{"compound": "KBaBO3", "space_group": "C2/m", "method": "r2SCAN", "modulus of elasticity in shear [GPa]": 24, "modulus of elasticity [GPa]": 66}